DFT-PBEsol run on tetragonal AlCu2Ag2 (space group I4mm), (1 1 0) slab, film 8.4 angstroms in thickness finished: mean distance to the nearest neighbour = 2.532 Å, distance between the film's outermost nuclei = 6.521 Å, shortest distance between two atoms = 2.441 Å
DFT-PBE run on orthorhombic NbYSi4 (space group Amm2), (0 1 0) slab, film 3.7 angstroms in thickness finished: mean distance to the nearest neighbour = 2.464 Å, distance between the film's outermost nuclei = 4.875 Å, shortest distance between two atoms = 2.328 Å
DFT-PBE run on hexagonal SnMn3 (space group P63/mmc), (0001) slab, film 6.5 angstroms in thickness finished: mean distance to the nearest neighbour = 2.700 Å, distance between the film's outermost nuclei = 5.061 Å, shortest distance between two atoms = 2.681 Å
DFT (LDA) run on WZ InP, (10-10) slab, film 7.1 angstroms in thickness finished: mean distance to the nearest neighbour = 2.472 Å, distance between the film's outermost nuclei = 5.302 Å, shortest distance between two atoms = 2.435 Å